Calculated properties

Formula, Space group, System, Functional, Result
cubic ordered Cd0.75Zn0.25S, P-43m, -, DFT (PBE), cell parameter a 5.812 Å; density 4.489 g cm⁻³; mean NN distance 2.451 Å
orthorhombic Ti3TaAl8 intermetallic, Imm2, -1% biaxial strain parallel to (010), PET-OMat-S (machine-learned potential), energy relative to the unstrained structure 2.082 meV per atom; half-trace of the in-plane stress tensor (compression negative) -2.084 GPa
CuAu-ordered GaAs0.5P0.5, -, -, DFT (PBE), cell parameter a 3.977 Å; unit-cell parameter c 5.624 Å; density 4.580 g cm⁻³; mean NN distance 2.421 Å; minimum distance from As to its nearest neighbors 2.466 Å; maximum first-shell bond length around arsenic 2.466 Å
alpha-MgH2, P42/mnm, -, DFT (PBE), static relative permittivity 10.3
monoclinic Ga3AlSbPAs2, Pm, -1.5% biaxial strain parallel to (001), PBE0@PBE, theoretical energy band gap 1.84 eV
trigonal ordered Ga0.5Al0.5N, P3m1, -, LDA (VWN), direction-averaged hole mass mh (harmonic mean) 0.661 m_0
ScGaSb2, R-3m, -, PET-MAD-S 1.6 (machine-learned potential), cell volume per atom 24.9 Å³ per atom
orthorhombic Ga2AlPAs2, Imm2, +0.5% biaxial strain parallel to (001), DFT (PBE), maximum first-shell bond length around phosphorus 2.409 Å; strain perpendicular to the (001) plane -0.439 %
Au2PdIn, P4/mmm, "-3% biaxial strain in the (001) plane, other dimensions held", DFT (PBEsol), mean NN distance 2.793 Å; minimum distance from In to its nearest neighbors 2.793 Å; maximum first-shell bond length around indium 2.849 Å
trigonal CoNiCu intermetallic, P3m1, -, DFT (PBEsol), ΔEf 0.06 eV/atom
tetragonal hafnium titanium zirconium oxide HfTiZr2O8, P-42m, +3% axial strain along [001] at fixed cross-section, DFT (PBE), mean NN distance 2.016 Å; minimum distance from O to its nearest neighbors 1.878 Å
ZrTi3O8, Cm, -, revPBE, direction-averaged hole mass mh (harmonic mean) 3.422 m_0